DFT results

[rev-vdW-DF2] alpha-cristobalite SiO2 (101) surface carrying 4.9 × 10¹⁴ single silanols/cm², band of the rock of CH3 bonded to Si (mixed with the antisymmetric Si-C stretch of CH3 bonded to Si; the 2nd highest in wavenumber of 3 such; 2 modes per cell) at the reacting site before the step O-SiMe3* + MgCp2 → O-Mg(C5H5)* + Si(C5H5)Me3 (earlier: SiMe3(NMe2) binds at O-H and loses NMe2 as HNMe2), 1.6 nm² surface cell (remark: not checked against measurements): infrared intensity (per cell, field normal to the surface) = 0.2 km/mol
[r2SCAN+rVV10] (2×1) Si(001) with H termination everywhere else, band of the symmetric Ge-H stretch of GeH3 bonded to Si (one mode per cell) at the reacting site after the step Ge2H6(g) → GeH3* + GeH3* (at the two atoms of one dimer (bare Si and bare Sn)), 2.4 nm² surface cell (remark: not checked against measurements; the product may have lower forms): infrared intensity (per cell, field normal to the surface) = 22 km/mol